DFT results

crystal & theory & remark & result \\
\hline
crystal of germanium grown at 900 °C with gallium impurities at a density of 10^20 cm⁻³ & our DFT code (r2SCAN) & an upper limit & base-10 logarithm of the compensating charge per cubic centimeter 12 \\
WSe₂ grown at 800 °C (anion share 0.3) with Nb at a doping level of 10^20.56 cm⁻³ & our DFT code (r2SCAN) & an upper limit & base-10 logarithm of the compensating charge per cubic centimeter 12 \\
SnS grown at 295 °C (anion share 1) with Na at a doping level of 10^17 cm⁻³ & VASP (PBEsol) & an upper limit & base-10 logarithm of the compensating charge per cubic centimeter 12 \\
4H-SiC:Al ([Al] = 10^17.6 cm⁻³, growth temperature 1200 °C, anion share 1) & VASP (PBEsol) & an upper limit & base-10 logarithm of the compensating charge per cubic centimeter 12 \\
AlSb grown at 400 °C (anion share 0.3) with Zn at a doping level of 10^17.55 cm⁻³ & HSE (33% exact exchange) defect energies in mass action & an upper limit & base-10 logarithm of the compensating charge per cubic centimeter 12 \\
solid solution of 40% CuAlS₂ in CuGaS₂, grown at 950 °C at anion share 1 and copper share 1 and doped with 10^16 Zn atoms/cm³ plus 10^20.5 Ag atoms/cm³ & VASP (PBEsol) & - & base-10 logarithm of the compensating charge per cubic centimeter 17.66; solute supersaturation Δμ -0.260 eV \\
GaAs, doped with 10^15.5 cm⁻³ Be, grown at 600 °C with anion share 0.5 & our DFT code (r2SCAN) & an upper limit & base-10 logarithm of the compensating charge per cubic centimeter 12 \\
crystal of GaP with zinc doping of 10^16.8 per cm³, thermally annealed at 500 °C following 850 °C growth at anion share 0.25 under hydrogen at 10^−2 bar & VASP (PBEsol with hybrid band edges) & an upper limit & base-10 logarithm of the compensating charge per cubic centimeter 12 \\
As-doped (10^17.5 cm⁻³) ZnTe alloyed with 1% CdTe and grown at 700 °C with an anion share of 0 & our DFT code (r2SCAN) & an upper limit & base-10 logarithm of the compensating charge per cubic centimeter 12 \\
MoSe₂ grown at 700 °C (anion share 0.6) with Nb at a doping level of 10^20.7 cm⁻³ & VASP (PBEsol with hybrid band edges) & an upper limit & base-10 logarithm of the compensating charge per cubic centimeter 12 \\
Be-doped (10^18.75 cm⁻³) GaAs alloyed with 50% GaP and grown at 850 °C with an anion share of 0.5 & our DFT code (r2SCAN) & an upper limit & base-10 logarithm of the compensating charge per cubic centimeter 12 \\
ZnTe, doped with 10^16.9 cm⁻³ Cu, grown at 520 °C with anion share 1 & our DFT code (r2SCAN) & an upper limit & base-10 logarithm of the compensating charge per cubic centimeter 12 \\